First-principles data

crystal, space group, case, method, remark, result
monoclinic NiC₄N₂H₈O₄, C2/m, "fluorine substitutional on oxygen, 1/8 substitution", DFT (r2SCAN), -, net spin magnetisation per cell 5 μ_B; largest single-site spin moment (m_max) 1.676 μ_B
orthorhombic Cs₂RuF₂I₂Br₂, Fmmm, -, SevenNet-0 (machine-learned potential), doubtful: it relaxed to a cell whose proportions differ from the given one's by over 8%, average volume per atom 35.7 Å³ per atom
(010) orthorhombic TiNbRu₃Al surface, Amm2, thickness t = 4.3 Å, DFT (r2SCAN), -, DOS within ~0.2 eV of E_F 0.627 states/eV per atom
(010) monoclinic Cs₂CaCd₂S₄ surface, C2/m, thickness t = 8.4 Å, hybrid DFT (HSE06), -, ionization energy 4.77 eV
monoclinic SrCaAg, C2/m, -, PET-OMat-S (machine-learned potential), -, incompressibility 22 GPa
orthorhombic Ir₂Pd₂Co₃NiSi₄, Fmm2, -, DFT (r2SCAN), -, mean bond length at the Co site for 8-fold coordination 2.382 Å
rhombohedral TiNbC, R3m, "neutral titanium vacancy defect (site 2 of 2), 24-site supercell, all Δμ = 0 relative to the elemental phases", mBEEF, doubtful: it includes the strain energy of another functional's geometry, defect formation energy 4.46 eV
(112̄0) rhombohedral Ge₂HfTiO₆ surface, R3m, thickness t = 8.4 Å, HISS, -, calculated smallest valence-to-conduction band gap at the same k-point 2.588 eV
orthorhombic In₃Ga₂N₅, Imm2, "neutral indium vacancy defect (site 2 of 2), 30-site supercell", TASK, -, net spin magnetisation per cell 3 μ_B; largest single-site spin moment (m_max) 0.673 μ_B
(001) monoclinic Pt₅Ni₇ surface, C2/m, thickness t = 16.4 Å, DFT (r2SCAN), doubtful, specific surface energy 2.37 J m-2
(001) orthorhombic YPdGe₂ surface, Cmcm, thickness t = 8.5 Å, DFT (r2SCAN), -, specific surface energy 0.92 J m-2
tetragonal LaPtGe₃, I4mm, -, hybrid DFT (HSE06), -, calculated band gap 0.00 eV
orthorhombic Ti₂TaNbC₄, Pmmm, "nitrogen substitutional on carbon (next to 2 Ta and 4 Ti), 1/16 substitution", DFT (PBEsol), -, DOS within ~0.4 eV of E_F 0.283 states/eV per atom
MnAu₈Cu₂, -, "film, in (110) orientation,, thickness: approx. 8 Å, indexing: ordered cell, substitution: Ag for outermost Au", hybrid DFT (HSE06), doubtful, spin polarisation of the electronic states near the Fermi level 3.66 %
LaHfSbO6, P312, "(11-20) surface, 10.8 Å film", hybrid DFT (HSE06), -, electron affinity (EA) 3.37 eV
monoclinic Au₄Ag₄GaSn, C2, -, optB88-vdW, -, DOS within ~0.4 eV of E_F 0.280 states/eV per atom
chalcopyrite AgGaS₂, -, "germanium substitutional on silver, 1/8 substitution", DFT (PBEsol), -, substitution energy E_sub 1.98 eV
monoclinic RbAgAu₂Se₂, C2/m, -, DFT (PBEsol), -, formation enthalpy -0.38 eV atom⁻¹
(100) tetragonal ZrInTe surface, I4/mmm, thickness t = 4.0 Å, DFT (r2SCAN), -, WF 4.24 eV
tetragonal YFeB, P4/nmm, "neutral yttrium vacancy defect, 24-site supercell, all Δμ = 0 relative to the elemental phases", DFT (PBEsol), -, defect formation energy 3.34 eV
monoclinic In₂GaN₃, Cc, "neutral nitrogen vacancy defect (site 2 of 3), 36-site supercell, all Δμ = 0 relative to the elemental phases", r²SCAN+rVV10, -, defect formation energy 2.34 eV
(010) monoclinic Au₃O₄ surface, P2₁/c, thickness t = 13.6 Å, hybrid DFT (HSE06), -, calculated band gap 0.00 eV
(110) tetragonal Mg₂Hf₂Ti surface, I4/mmm, thickness t = 6.4 Å, DFT (PBEsol), -, WF 3.72 eV
(100) orthorhombic PbSbO₂I surface, Cmcm, thickness t = 11.5 Å, hybrid DFT (HSE06), -, nearest-neighbor distance averaged over all atoms 2.351 Å; height difference between the highest and lowest nuclei in the film 11.85 Å; separation of the closest pair of atoms 1.953 Å